Simulation summary

(010)-oriented ScCoSi surface (No. 62), film thickness 5.9 Å
functional: GGA-PBEsol
mean NN distance: 2.380 Å
film thickness (nucleus to nucleus): 3.879 Å
minimum atomic pair distance r_min: 2.252 Å

CdZnO2 (R3m), F substituting for O (next to 3 Cd and 1 Zn), 1 in 14
functional: GGA-PBE
calculated ε(lowest unoccupied) − ε(highest occupied): 0.000 eV

trigonal Te (P3221), (10-11) surface, 14.8 Å film
functional: PET-MAD-S 1.6 (machine-learned potential)
surface formation energy: 0.31 J/m^2

InAlAsSb (No. 25), Cd-for-Al substitution, with 25% cadmium
functional: GGA-PBE
calculated ε(lowest unoccupied) − ε(highest occupied): 0.000 eV

Rb2SbCl6, (111)-cut slab, ca. 12 Å thick, outermost rubidium exchanged for cesium
functional: r²SCAN+D3(BJ)
calculated Eg: 0.00 eV

SnGeTe2 (Cm), (010) surface, 8.6 Å film
functional: GGA-PBEsol
calculated smallest direct gap: 0.611 eV

Ir2Al9 (P21/c), (001) surface, 13.1 Å film
functional: LDA
DOS at the Fermi level: 0.333 states/eV per atom

L12 MnNi3 (Pm-3m)
functional: GGA-PBEsol
formation energy: -0.09 eV per atom

NiAl2 (No. 164), neutral Ni-site vacancy, supercell size: 27 atoms
functional: WC
average DOS within approximately ±0.4 eV of the Fermi level: 0.459 states/eV per atom

Ga2TeSe (No. 156), atomically thin sheet, 2-layer slab
functional: r²SCAN
electron affinity (EA): 3.77 eV

fluorite calcium fluoride, S-for-F substitution, 1/16 substitution
functional: PBE0
remark: doubtful: the cells may differ in a second way, such as a distortion that only some of them made, so their differences needn't come from the stated change
calculated widest band gap in the vicinity of the Fermi level: 4.223 eV
calculated ε(lowest unoccupied) − ε(highest occupied): 3.195 eV
lab value: undoped CaF2 (Fm-3m): band gap 12.2 eV

Zr2N (No. 136), neutral interstitial O, supercell size: 24 atoms
functional: optB88-vdW
average DOS within approximately ±0.4 eV of the Fermi level: 0.495 states/eV per atom

WMoTe4 (No. 187)
functional: HSE
calculated widest band gap in the vicinity of the Fermi level: 1.160 eV
calculated ε(lowest unoccupied) − ε(highest occupied): 1.160 eV

(10-10)-oriented In2AlP3 surface (No. 164), film thickness 13.0 Å
functional: GGA-PBEsol
average DOS within approximately ±0.2 eV of the Fermi level: 0.262 states/eV per atom

Al2SeS, sheet
functional: RPBE
remark: doubtful
me*: 0.55 m₀

WSSe (No. 164), atomically thin sheet, 4-layer slab
functional: WC
electron affinity (EA): 4.41 eV